- ZrPtS4 (#164): DFT (LDA) calculated energy gap 0.29 eV
- magnesium iodide (#166): GW (G0W0 from PBE) calculated energy gap 4.88 eV
- VMo2GeSi5 (#107): PW91 calculated energy gap 0.00 eV
- cubic perovskite CsHgCl3, -0.75% strain applied along the [110] axis: DFT-PBE calculated energy gap 0.00 eV